Within DFT-r2SCAN, Ba1 Pd1 Zn3 (space group Pm-3m, #221) is found to have a D_calc of 6.243 g/cc, a mean distance to the closest neighbouring atom of 2.648 Å, a lattice parameter along the a axis of 4.891 Å and a mean distance d_avg of the 6 nearest atoms from the Pd site of 2.446 Å.

Ru2Si (space group P63/mmc) was studied in DFT-r2SCAN, where its D_calc equals 9.677 g/cc, its mean distance to the closest neighbouring atom equals 2.480 Å, its lattice parameter along the a axis equals 4.153 Å, its lattice constant c equals 5.290 Å and its average distance from the Ru site to its first coordination shell equals 2.667 Å. As measured, Ru2Si (orthorhombic, Pnma) has a density of 9.75 g/cm³.